Calculated properties

Task: estimate the HISS result for ordered Sn0.125Ge0.125Si0.75 (space group Pm).
Answer: alloy formation enthalpy from the Pmm2 parent compounds GeSi3 and SnSi3 9.883 meV/atom